First-principles data

Hf2Ti2NbN5 (R3m), substitutional W impurity at the Nb site (W_Nb), sublattice concentration 1/4 by PET-OMat-S (machine-learned potential) → substitutional energy 2.02 eV
GaAlN2 (P3m1) by PBE0@PBE → calculated bandgap energy 4.54 eV
CuPt-ordered InP0.5As0.5 by PBEsol → a-axis lattice constant 4.229 angstrom, c lattice constant 20.77 angstrom
Sb2AsS2 (C2/m), (110) surface, thickness t = 11.0 Å by revPBE+D3(BJ) (remark: doubtful: it includes the strain energy of another functional's geometry) → γ_surf 0.96 J/m^2
Cu2Al3 (P-3m1), (0001) surface, thickness t = 15.0 Å by PBE (remark: doubtful: it includes the strain energy of another functional's geometry) → γ_surf 1.15 J/m^2
LaFe2Ge2 (I4/mmm), (101) surface, thickness t = 3.8 Å by PBE (remark: doubtful) → mean nearest-neighbour distance 2.432 angstrom, distance between the top and bottom atomic planes of the slab 3.351 angstrom, shortest interatomic distance 2.352 angstrom
Ga5AlN6 (Cm) by SevenNet-l3i5 (machine-learned potential) → Debye temperature Θ_D from the average sound velocity 616.3 K
tetragonal tungsten silicide, (001) surface, thickness t = 7.8 Å by r2SCAN+SOC (remark: doubtful: it includes the strain energy of another functional's geometry) → γ_surf 2.62 J/m^2
Cu3Au-type Cu3Pt, substitutional Au impurity at the Cu site (Au_Cu), sublattice concentration 1/24 by PBE → a-axis lattice constant 3.747 angstrom, mean distance between the dopant and its 12 nearest neighbours 2.704 angstrom, ΔV/V (per-atom volumes) 1.559 %
HfC, (001) film, about 12 Å thick by PBE → a-axis lattice constant 3.286 angstrom, mean nearest-neighbour distance 2.280 angstrom, thickness t measured between outermost atomic centres 9.333 angstrom
TaMoN2 (P-3m1), neutral Ta-on-Mo antisite, 36-atom cell, from the pure elements by PBEsol → formation energy -1.21 eV
CoPtCu (P3m1) by PBEsol → magnetization M 0.65 μB per atom
K2AgBi (Cmcm), neutral Bi vacancy (V_Bi), pure-element reservoirs, 32-atom supercell by PET-OMat-S (machine-learned potential) → formation energy 1.88 eV
Ga3AlN3P (Cm), (010) surface, thickness t = 8.3 Å by PBEsol → γ_surf 0.89 J/m^2
Si4Ge3C (P-43m), substitutional Al impurity at the Si site (Al_Si), doped with 25% aluminum by GFN1-xTB (tight binding) → electronic density of states near the Fermi level (within about 0.4 eV) 0.388 states/eV per atom
Co3PdSi4 (R3), neutral antisite Co on the Pd sublattice (Co_Pd), periodic cell with 32 atoms by PBEsol → electronic density of states near the Fermi level (within about 0.4 eV) 0.336 states/eV per atom